Computed values

When AlCuPd₂ [No. 225] is calculated with MACE-MPA-0 (machine-learned potential) (remark: without LO-TO splitting), the highest-frequency Γ mode without LO–TO splitting is 232 cm⁻¹.

When AgCaSi₂Zn [No. 119] (under biaxial strain of -1.5% in the (001) plane) is calculated with DFT (PBEsol) (remark: without LO-TO splitting), the highest-frequency Γ mode without LO–TO splitting is 457 cm⁻¹.